## ordered Sn0.2Ge0.2Si0.6 (No. 12)
GFN1-xTB (tight binding) results
K0: 77 GPa

## La4SnAsTe2 (No. 10), fixed La4GeAsTe2 cell
r2SCAN+rVV10 results
average DOS within approximately ±0.2 eV of the Fermi level: 0.320 states/eV per atom

## C4H6AuF6N2P (Pa-3), +1% uniaxial strain along [110]
rVV10 results
electron effective mass: 1.81 m₀

## Ta2MoAs6 (No. 21)
PET-OMAD-S (machine-learned potential) results
remark: doubtful: it relaxed to a cell whose proportions differ from the given one's by over 8%; without LO-TO splitting
highest-frequency Γ mode without LO–TO splitting: 225 1/cm

## ordered Sc0.25In0.25Al0.5N (No. 156)
PET-OMat-S (machine-learned potential) results
volume: 12.9 A^3/atom

## Ca5Mn5O13 (No. 83)
GGA-PBEsol results
remark: not the ground state
magnetic moment: 0.82 μB/atom

## NiVO4 (P2/c)
r²SCAN results
average DOS within approximately ±0.4 eV of the Fermi level: 0.303 states/eV per atom
near-EF spin polarization: 79.77 %
largest atomic spin magnetic moment: 0.931 Bohr magnetons

## Rb2LaBiS4 (No. 10), at a pressure of 2 GPa
HSE06 results
cell parameter a: 7.225 angstrom
b: 4.176 angstrom
c-axis length: 7.917 angstrom
D_calc: 4.721 g cm⁻³
average nearest-neighbour interatomic distance: 2.951 angstrom
minimum distance from Bi to its nearest neighbors: 2.827 angstrom